Simulation summary

Within r2SCAN+rVV10, the reaction [C5H7O2]* + HfI4 → I* + [C5H7O2]HfI3* at a full inhibitor layer of acetylacetone (enol) (bound by Hacac → C5H7O2* + ½ H2; 2.7 per nm²) on bare W(110) slab (1.48 nm² cell) is found to have a Bader charge of the reacting W atom at the transition state of 0.09 e, a Bader charge of the reacting O atom at the transition state of -1.27 e, a Bader charge of the reacting Hf atom at the transition state of 2.03 e and a Bader charge of the reacting I atom at the transition state of -0.47 e.